DFT results

Crystal & Symmetry & Functional & Result \\
\hline
CaAlSiH & P3m1 & r2SCAN meta-GGA & enthalpy of formation -0.5 eV atom⁻¹ \\
BaIn$_{4}$Se$_{7}$ & Pc & r2SCAN meta-GGA & G 10 GPa; Young's modulus (Y) 27 GPa \\
Ti$_{4}$Ag$_{9}$C$_{3}$ & R$\bar{3}$m & r2SCAN meta-GGA & Drude plasma frequency calculated with r2SCAN 4.56 eV; ρ(300 K) for 8 nm × 8 nm wire from r2SCAN 15.2 μΩ·cm; electrical resistivity due to phonon scattering at 77 K, calculated with Ziman's formula and the r2SCAN functional 1.64 μΩ·cm; Drude relaxation time at 300 K (r2SCAN) 21.3 fs; temperature coefficient of the phonon-limited resistivity at 300 K in r2SCAN 0.388 % per K; electrical resistivity anisotropy ratio (max/min) 17.84 \\
SrBeSiO(BO$_{3}$)$_{2}$ & R3 & r2SCAN, of the electrons alone, at long wavelengths & birefringence magnitude 0.107; real part of the refractive index 1.567 \\